First-principles data

Calculations on Ba4CaAg (P4/mmm) with WC (remark: doubtful: it includes the strain energy of another functional's geometry) yield a heat of formation of 0.0 eV/atom.
Calculations on V2PtSi2 (P4/mbm) with r2SCAN meta-GGA yield a heat of formation of -0.6 eV/atom.
Calculations on Cd2Hg4S3Se3 (Cm) with HSE06 hybrid DFT yield a heat of formation of -0.4 eV/atom.
With r2SCAN meta-GGA, we obtain for SrBiCuS2Te (Cmcm) a heat of formation of -0.9 eV/atom.
Calculations on BaSrSn4O6 (Amm2) with r2SCAN meta-GGA yield a heat of formation of -2.0 eV/atom.
Calculations on Bi2Sb4SeTe8 (C2/m) with SevenNet-0+D3(BJ) (machine-learned potential) yield a heat of formation of -0.2 eV/atom.
With r2SCAN+D3(BJ), we obtain for HfZrTiTeSe5 (Cm) a heat of formation of -1.4 eV/atom.
Calculations on Hf3Rh2PdGaAl2 (Amm2) with PET-MAD-S 1.6 (machine-learned potential) yield a heat of formation of -0.9 eV/atom.
Calculations on Rb2Au6SnSi (R3m) with DFT-LDA (remark: doubtful: it includes the strain energy of another functional's geometry) yield a heat of formation of -0.2 eV/atom.
Calculations on YSc2Sb3 (I4/mmm) with HSE06 hybrid DFT (remark: doubtful: it includes the strain energy of another functional's geometry) yield a heat of formation of -1.2 eV/atom.
With HSE06 hybrid DFT, we obtain for AuCu3-type UPb3 (remark: not the ground state; doubtful: it includes the strain energy of another functional's geometry) a heat of formation of -0.2 eV/atom. When it is measured, the formation enthalpy is -71.9 kJ/mol, or -0.186 eV/atom (AuCu3 type, 298 K).
Calculations on MgSnPb3Se5 (Cm) with DFT (PBEsol) yield a heat of formation of -0.6 eV/atom.
Calculations on Lu2Ge2O7 (C2/m) with AM05 yield a heat of formation of -2.5 eV/atom.
Calculations on Sr2GeO4 (P21/c) with DFT (PBEsol) yield a heat of formation of -2.6 eV/atom.
With r2SCAN meta-GGA, we obtain for HfPt4S2Se8 (Cm) (remark: doubtful: it includes the strain energy of another functional's geometry) a heat of formation of -0.7 eV/atom.
With HSE06+D3(BJ), we obtain for a sheet of Hf2ZrSnS8 (C2/m) (1 layer) (remark: doubtful: it includes the strain energy of another functional's geometry) a heat of formation of -1.4 eV/atom.
Calculations on MnAuSe4 (P2/m) with PET-OMat-S (machine-learned potential) yield a heat of formation of -0.3 eV/atom.
With PET-MAD-S 1.6+D3(BJ) (machine-learned potential), we obtain for KNa4I5 (I4/mmm) a heat of formation of -1.7 eV/atom.
With HSE06 hybrid DFT, we obtain for Ba2LaO3 (Immm) (remark: doubtful: it includes the strain energy of another functional's geometry) a heat of formation of -2.7 eV/atom.
With SG4, we obtain for CaNbIr2Al (I-4m2) (remark: doubtful: it includes the strain energy of another functional's geometry) a heat of formation of -0.5 eV/atom.
Calculations on Ta2NbCN2 (P3m1) with DFT (PBEsol) yield a heat of formation of -1.0 eV/atom.
With r2SCAN+D3(BJ), we obtain for AlGaGe2S6 (P312) a heat of formation of -0.7 eV/atom.
Calculations on Mn2Fe2PdNi5 (Pmmm) with SevenNet-l3i5 (machine-learned potential) yield a heat of formation of -0.1 eV/atom.
Calculations on RbLiSnBr5Cl (P1) with WC (remark: doubtful: it includes the strain energy of another functional's geometry) yield a heat of formation of -1.3 eV/atom.
With LAK, we obtain for HfScNi2Al10 (I4/mmm) (remark: doubtful: it includes the strain energy of another functional's geometry) a heat of formation of -0.4 eV/atom.
With SevenNet-0 (machine-learned potential), we obtain for Sc2NiAl4Si2 (I4/mmm) a heat of formation of -0.6 eV/atom.
Calculations on Mg2AgGaSe4 (I-42m) with HSE06 hybrid DFT yield a heat of formation of -1.0 eV/atom.
Calculations on Fe4Co4PtNi (Amm2) with DFT (PBEsol) yield a heat of formation of 0.0 eV/atom.
With vdW-DF2, we obtain for a sheet of Zr2Sn2S7Se (Pm) (1 layer) (remark: doubtful: it includes the strain energy of another functional's geometry) a heat of formation of -0.9 eV/atom.
With HSE06 hybrid DFT, we obtain for CaMn2Bi2 (P21/m) (remark: not the ground state) a heat of formation of -0.4 eV/atom.
Calculations on Ge2SnF8 (C2/m) with HSE06 hybrid DFT (remark: doubtful: it includes the strain energy of another functional's geometry) yield a heat of formation of -2.3 eV/atom.
With DFT-LDA, we obtain for Zn2GaPN4 (Pmn21) (remark: doubtful: it includes the strain energy of another functional's geometry) a heat of formation of -0.9 eV/atom.